First-principles data

ZrCp2Cl2 adsorbed on hydroxylated α-Al2O3(0001), with 15.3 bridging OH per nm², associative (non-dissociative) adsorption at 0.73 nm⁻²; r2SCAN+rVV10; shortest donor-H-to-acceptor distance in O-H···Cl hydrogen bonds from the surface: 2.33 angstrom; largest-magnitude change in Zr-Cl bond length on adsorption (signed): 0.039 angstrom; largest-magnitude change in Zr-C bond length on adsorption (signed): -0.033 angstrom; largest C-C bond length change upon adsorption: 0.014 angstrom